Calculated properties

According to DD-PBE0 on HSE06 geometries, Sc at the Al position (Sc_Al) in corundum (aluminum oxide) (charge +1, spin 1/2, about C1 symmetry, nucleus: Sc with 6 O at 1.98 to 2.12 Å, part of the defect, 4.29 Å from the atom with the most spin) (remark: not checked against measurements) has a quadrupole coupling eQVzz/h of ⁴⁵Sc of -18.5 MHz.